Computed values

| formula | method | remark | energy of the substitutional Mn above the most stable state of Mn there [eV] | energy of the pair of substitutional Mn and a vacancy on Rh sites above the most stable state of Mn there [eV] | energy of the Mn interstitial or interstitialcy above the most stable state of Mn there [eV] |
|---|---|---|---|---|---|
| Mn diffusion along the Σ11 symmetric tilt grain boundary of fcc Rh with boundary plane (113) and tilt axis [1-10] | GGA-PBEsol | the same calculation in r2SCAN missed its lab check | 0.00 | 1.76 | 2.41 |